Simulation summary

Ti2MoAlN2 (space group Imm2), at 16 GPa / DFT (r2SCAN) / lattice constant a 4.083 Å / lattice constant b 4.052 Å / lattice constant c 8.096 Å / density 6.117 g/cm³ / mean distance to the nearest neighbour 1.983 Å / shortest distance from Ti to its first shell of neighbours 2.003 Å